Relaxed structures from a DFT study of the aqueous equilibrium [Ba(H2PO4)(H2O)7]⁺ ⇌ [Ba(HPO4)(H2O)7] + H⁺; ligand, in any protonation state: phosphate

They can include metastable forms and fragments. Learned potentials proposed many of the starting structures.

A dissolved species (1 Ba, 18 H, 12 O and 1 P atoms, charge +1, singlet), relaxed in B3LYP-D4 in a continuum of water:
32
pbc="F F F"
Ba -0.165 0.053 -0.441
O 0.238 -1.107 2.013
P 1.461 -1.121 2.877
O 1.267 -2.089 4.146
O 2.778 -1.492 2.272
O 1.531 0.372 3.508
O 0.299 -0.661 -3.277
O -2.574 0.201 1.012
O 0.844 2.045 1.3
O 1.378 1.705 -2.243
O 2.515 -0.839 -0.372
O -2.317 -0.026 -2.463
O -1.686 2.409 -1.176
O -0.694 -2.687 -0.739
H 0.413 -1.986 4.598
H 2.337 0.551 4.021
H 0.616 -1.499 -3.646
H -0.659 -0.634 -3.461
H -3.457 0.248 0.616
H -2.695 -0.295 1.836
H 1.087 1.669 2.17
H 0.368 2.866 1.496
H 1.202 1.119 -3.002
H 1.122 2.591 -2.539
H 3.228 -0.254 -0.667
H 2.748 -1.094 0.555
H -3.16 -0.5 -2.401
H -2.526 0.911 -2.291
H -1.273 3.147 -1.65
H -2.307 2.826 -0.559
H -1.122 -3.12 -1.493
H -0.798 -3.307 0

A dissolved species (1 Ba, 16 H, 11 O and 1 P atoms, charge +1, singlet), relaxed in B3LYP-D4 in a continuum of water:
29
pbc="F F F"
Ba 0.827 -0.231 0.141
O -1.878 0.882 -0.447
P -3.244 0.365 0.246
O -4.422 1.168 -0.497
O -3.457 -1.08 -0.09
O -3.131 0.789 1.679
O 2.691 0.497 2.076
O 0.942 2.451 -0.615
O 2.195 -2.652 0.169
O -1.039 -2.308 0.122
O 3.154 0.143 -1.343
O -0.567 0.358 2.476
O -0.453 -0.217 -2.463
H -1.714 0.556 -1.363
H -4.456 2.114 -0.273
H 2.542 0.603 3.028
H 3.652 0.567 1.961
H 0.163 3.027 -0.567
H 1.7 3.039 -0.47
H 3.149 -2.768 0.297
H 1.802 -3.498 0.432
H -1.971 -1.988 0.016
H -0.961 -3.092 -0.441
H 3.77 -0.532 -1.667
H 3.417 0.961 -1.791
H -1.523 0.566 2.307
H -0.273 0.986 3.151
H -0.158 0.338 -3.202
H -0.757 -1.044 -2.87

A dissolved species (1 Ba, 14 H, 10 O and 1 P atoms, charge +1, singlet), relaxed in B3LYP-D4 in a continuum of water:
26
pbc="F F F"
Ba -0.453 -0.276 0.032
O 2.62 1.936 -1.707
P 2.129 2.125 -0.173
O 2.308 0.642 0.47
O 0.638 2.261 -0.245
O 2.982 3.122 0.526
O 0.932 -2.663 0.351
O -0.081 -0.187 2.813
O 1.06 -0.396 -2.365
O -2.277 -0.215 -2.069
O -2.402 -2.118 0.852
O -2.487 1.394 0.978
H 3.581 2.015 -1.83
H 3.221 0.352 0.629
H 1.845 -2.851 0.082
H 0.6 -3.495 0.722
H 0.803 -0.212 3.211
H -0.577 0.447 3.354
H 1.683 0.355 -2.419
H 0.632 -0.433 -3.234
H -3.239 -0.126 -1.989
H -2.127 -0.535 -2.972
H -3.314 -2.144 0.522
H -2.459 -2.442 1.765
H -2.368 2.332 1.194
H -3.249 1.11 1.506

A dissolved species (1 Ba, 12 H, 9 O and 1 P atoms, charge +1, singlet), relaxed in B3LYP-D4 in a continuum of water:
23
pbc="F F F"
Ba 0.506 0.534 0.088
O -2.183 -0.623 0.005
P -2.123 -1.115 -1.544
O -0.935 -0.362 -2.062
O -1.636 -2.657 -1.439
O -3.458 -1.03 -2.19
O 3.204 0.661 0.675
O -1.185 2.641 0.621
O 0.82 -2.228 -0.01
O 1.702 2.046 -1.889
O 0.357 -0.003 2.795
H -2.905 -0.986 0.545
H -2.349 -3.293 -1.26
H 3.624 0.301 1.472
H 3.921 0.74 0.026
H -2.142 2.569 0.767
H -0.963 3.561 0.833
H 0.058 -2.693 -0.408
H 1.135 -2.803 0.703
H 2.484 2.609 -1.783
H 1.26 2.375 -2.687
H 0.374 0.631 3.529
H 0.435 -0.875 3.212

A dissolved species with 12 outer waters (1 Ba, 38 H, 22 O and 1 P atoms, charge +1, singlet), relaxed in B3LYP-D4 in a continuum of water:
62
pbc="F F F"
Ba -0.077 -0.53 -0.217
O 2.941 2.044 -1.367
P 2.45 1.857 0.15
O 2.594 0.281 0.429
O 0.96 2.075 0.153
O 3.302 2.658 1.085
O 1.593 -2.717 -0.745
O 0.489 -1.59 2.385
O 1.135 0.247 -2.665
O -2.281 -0.253 -1.994
O -1.975 -2.627 0.166
O -1.732 0.847 1.628
H 3.926 1.923 -1.505
H 3.495 -0.13 0.227
H 1.25 -3.57 -1.051
H 2.114 -2.92 0.07
H 0.404 -0.821 3.007
H -0.138 -2.253 2.714
H 1.832 0.895 -2.44
H 0.469 0.752 -3.181
H -3.084 0.121 -1.551
H -2.551 -1.149 -2.292
H -2.348 -2.897 -0.706
H -1.732 -3.45 0.617
H -2.087 1.674 1.212
H -2.52 0.27 1.753
O 2.842 -2.868 1.695
H 2.063 -2.415 2.095
H 2.891 -3.727 2.14
O 5.882 3.267 0.583
H 4.943 3.06 0.836
H 6.425 2.917 1.305
O -4.392 0.738 -0.58
H -5.294 0.668 -0.927
H -4.338 0.113 0.187
O 4.915 -0.718 -0.25
H 5.296 0.048 -0.74
H 5.516 -0.871 0.496
O -0.752 3.38 -1.528
H -0.053 2.943 -0.984
H -0.863 2.806 -2.316
O -2.827 2.929 0.233
H -2.139 3.1 -0.457
H -3.456 2.293 -0.169
O 5.568 1.634 -1.52
H 6.097 1.829 -2.309
H 5.864 2.262 -0.806
O -3.807 -0.955 1.465
H -4.405 -1.363 2.133
H -3.269 -1.679 1.073
O 0.058 0.755 3.685
H -0.37 0.731 4.554
H -0.669 0.922 3.036
O -1.105 1.546 -3.639
H -1.67 0.873 -3.181
H -1.48 1.67 -4.523
O -2.92 -2.947 -2.408
H -2.4 -3.478 -3.032
H -3.843 -3.201 -2.566
O -5.548 -1.974 3.344
H -5.124 -2.291 4.158
H -6.065 -2.733 3.03

A dissolved species with 12 outer waters (1 Ba, 42 H, 24 O and 1 P atoms, charge +1, singlet), relaxed in B3LYP-D4 in a continuum of water:
68
pbc="F F F"
Ba -0.101 -0.539 -0.654
O 0.365 -1.719 1.736
P 1.616 -1.809 2.563
O 1.374 -2.712 3.848
O 2.869 -2.297 1.883
O 1.892 -0.323 3.148
O -0.823 -1.08 -3.436
O -2.462 -0.035 0.944
O 1.154 1.329 1.002
O 1.463 1.072 -2.529
O 2.363 -1.879 -0.801
O -2.985 0.582 -3.155
O -1.399 1.936 -1.421
O -2.015 -2.676 -0.824
H 0.524 -2.483 4.345
H 2.861 -0.092 3.109
H -0.215 -0.8 -4.137
H -1.629 -0.52 -3.548
H -3.192 -0.302 0.342
H -2.547 -0.615 1.738
H 1.27 0.939 1.892
H 0.755 2.229 1.117
H 1.196 0.947 -3.453
H 1.317 2.032 -2.347
H 3.063 -1.312 -1.189
H 2.654 -2.071 0.123
H -3.458 1.074 -3.843
H -2.476 1.25 -2.63
H -0.699 2.589 -1.609
H -1.899 2.312 -0.66
H -1.856 -3.205 -1.642
H -2.869 -2.21 -0.972
O -4.114 -0.895 -1.125
H -5.074 -1.016 -1.17
H -3.863 -0.35 -1.91
O 0.928 3.669 -1.737
H 0.769 4.336 -2.422
H 1.828 3.884 -1.363
O -1.317 -3.776 -3.243
H -2.037 -4.07 -3.821
H -1.15 -2.836 -3.489
O 3.813 1.638 0.406
H 3.975 1.107 -0.408
H 2.847 1.517 0.588
O 3.335 4.142 -0.621
H 4.03 4.38 -1.253
H 3.608 3.265 -0.252
O 3.935 0.138 -1.91
H 3.11 0.534 -2.286
H 4.606 0.182 -2.607
O -2.179 -3.958 1.571
H -2.896 -4.608 1.528
H -2.13 -3.562 0.664
O 4.506 -0.056 2.509
H 4.271 -0.935 2.146
H 4.368 0.564 1.753
O -0.004 3.792 1.026
H 0.176 3.927 0.075
H -0.941 3.502 1.065
O -0.849 -2.083 5.104
H -0.741 -1.231 5.552
H -1.533 -1.925 4.404
O -2.544 2.654 0.986
H -2.601 1.673 1.131
H -3.438 3.005 1.11
O -2.671 -1.781 3.082
H -2.549 -2.625 2.565
H -3.582 -1.812 3.414

A dissolved species (1 Ba, 15 H, 11 O and 1 P atoms, singlet), relaxed in B3LYP-D4 in a continuum of water:
28
pbc="F F F"
Ba -0.271 -0.168 -0.617
O -0.925 1.151 1.671
P 0.035 0.974 2.845
O -0.142 -0.354 3.564
O 1.483 1.245 2.408
O -0.342 2.088 3.985
O 1.359 2.182 -0.143
O -0.729 -2.608 -1.94
O 1.757 -0.444 -2.557
O -0.839 -2 1.516
O -3.082 -0.268 -0.71
O 2.171 -0.83 0.784
O -1.172 1.315 -2.82
H -0.261 2.999 3.657
H 1.494 1.975 0.82
H 2.249 2.224 -0.522
H -0.039 -3.113 -2.398
H -1.362 -3.275 -1.632
H 2.664 -0.131 -2.418
H 1.608 -0.358 -3.512
H -0.596 -1.495 2.34
H -0.351 -2.835 1.575
H -3.598 -0.559 0.058
H -3.592 -0.566 -1.479
H 2.999 -0.65 0.315
H 2.093 -0.106 1.46
H -0.591 1.822 -3.409
H -2.02 1.785 -2.84

A dissolved species (1 Ba, 15 H, 11 O and 1 P atoms, singlet), relaxed in B3LYP-D4 in a continuum of water:
28
pbc="F F F"
Ba -0.258 -0.234 -0.604
O -0.934 1.068 1.688
P 0.058 0.952 2.842
O -0.022 -0.382 3.566
O 1.478 1.311 2.374
O -0.362 2.044 3.989
O 1.244 2.208 -0.187
O -0.919 -2.581 -2.006
O 1.766 -0.598 -2.529
O -0.645 -2.09 1.547
O -3.061 -0.354 -0.591
O 2.252 -0.734 0.753
O -1.14 1.239 -2.832
H -0.328 2.958 3.664
H 2.123 2.307 -0.583
H 1.412 2.022 0.775
H -0.268 -3.129 -2.472
H -1.612 -3.2 -1.729
H 1.639 -0.521 -3.487
H 2.691 -0.346 -2.38
H -0.419 -1.56 2.361
H -0.089 -2.881 1.597
H -3.616 0.021 0.109
H -3.661 -0.497 -1.339
H 3.055 -0.509 0.261
H 2.147 -0.01 1.424
H -1.986 1.712 -2.841
H -0.544 1.785 -3.368

A dissolved species (1 Ba, 15 H, 11 O and 1 P atoms, singlet), relaxed in B3LYP-D4 in a continuum of water:
28
pbc="F F F"
Ba -0.297 -0.202 -0.599
O -0.861 1.033 1.76
P 0.185 0.892 2.862
O 0.14 -0.459 3.559
O 1.581 1.263 2.336
O -0.181 1.957 4.052
O 1.227 2.227 -0.186
O -0.909 -2.575 -1.979
O 1.625 -0.451 -2.645
O -0.583 -2.112 1.523
O -3.093 -0.321 -0.465
O 2.275 -0.739 0.629
O -1.305 1.27 -2.768
H -0.171 2.877 3.743
H 2.087 2.328 -0.621
H 1.439 2.014 0.762
H -0.258 -3.067 -2.502
H -1.524 -3.249 -1.65
H 1.447 -0.348 -3.592
H 2.55 -0.181 -2.534
H -0.317 -1.605 2.339
H -0.028 -2.906 1.524
H -3.738 -0.525 -1.16
H -3.624 -0.087 0.312
H 3.06 -0.507 0.113
H 2.201 -0.032 1.322
H -0.752 1.811 -3.354
H -2.176 1.696 -2.784

A dissolved species (1 Ba, 15 H, 11 O and 1 P atoms, singlet), relaxed in B3LYP-D4 in a continuum of water:
28
pbc="F F F"
Ba 0.335 -0.25 0.439
O -0.753 -0.73 -1.968
P -1.169 0.316 -3.001
O -1.67 -0.485 -4.346
O 0.006 1.143 -3.511
O -2.351 1.156 -2.517
O -2.234 -0.6 1.688
O -1.899 1.577 0.052
O 0.904 -1.314 3.013
O 1.635 1.426 -1.42
O 3.092 -0.765 0.617
O 0.835 2.012 2.035
O 0.282 -3.043 0.189
H -2.461 -1.023 -4.181
H -2.428 -0.53 2.635
H -2.494 0.261 1.3
H -1.857 2.526 0.241
H -2.139 1.493 -0.921
H 1.716 -1.125 3.508
H 0.225 -1.448 3.693
H 1.074 1.396 -2.25
H 1.795 2.365 -1.247
H 3.488 -1.536 1.05
H 3.726 -0.511 -0.072
H 1.012 1.996 2.988
H 0.467 2.893 1.865
H 0.162 -3.507 -0.654
H 0.703 -3.69 0.776

A dissolved species with 12 outer waters (1 Ba, 39 H, 23 O and 1 P atoms, singlet), relaxed in B3LYP-D4 in a continuum of water:
64
pbc="F F F"
Ba 0.409 -0.391 0.457
O -0.445 -1.167 -1.98
P -0.789 -0.28 -3.18
O -1.172 -1.253 -4.425
O 0.413 0.526 -3.648
O -2.042 0.566 -2.9
O -2.072 -0.045 1.973
O -1.776 1.357 -0.316
O 0.691 -1.164 3.256
O 1.775 1.216 -1.443
O 3.15 -0.999 0.849
O 1.212 1.927 1.98
O 0.286 -3.206 0.691
H -2.133 -1.461 -4.429
H -1.801 0.489 2.75
H -2.308 0.587 1.26
H -1.652 2.332 -0.362
H -1.98 1.08 -1.246
H 1.59 -1.339 3.573
H 0.195 -2.01 3.375
H 1.304 1.073 -2.309
H 1.675 2.159 -1.191
H 3.242 -1.981 0.906
H 3.677 -0.704 0.065
H 2.085 1.649 2.357
H 0.599 1.946 2.744
H -0.249 -3.563 -0.059
H -0.169 -3.455 1.529
O -1.276 4.057 -0.664
H -0.307 4.042 -0.462
H -1.663 4.735 -0.09
O -3.972 -1.013 -3.971
H -4.335 -1.605 -3.296
H -3.444 -0.343 -3.468
O 3.527 0.793 2.874
H 3.519 0.086 2.181
H 4.362 1.267 2.748
O -0.856 -3.428 3.18
H -1.798 -3.136 3.062
H -0.872 -4.191 3.777
O -2.191 3.283 -3.225
H -1.896 3.62 -2.353
H -2.157 2.299 -3.132
O -3.279 -2.399 2.588
H -3.91 -2.262 3.31
H -2.942 -1.496 2.36
O 0.168 3.018 -4.74
H 0.298 2.098 -4.403
H -0.657 3.286 -4.278
O 1.347 3.639 -0.128
H 1.999 4.348 -0.021
H 1.34 3.137 0.726
O 2.971 -3.734 0.893
H 1.987 -3.669 0.825
H 3.14 -4.18 1.736
O -1.051 -3.737 -1.64
H -2.012 -3.832 -1.56
H -0.901 -2.774 -1.857
O -0.591 1.142 4.007
H -0.747 1.345 4.941
H -0.1 0.286 3.983
O 4.244 0.085 -1.411
H 3.402 0.6 -1.497
H 4.937 0.747 -1.268
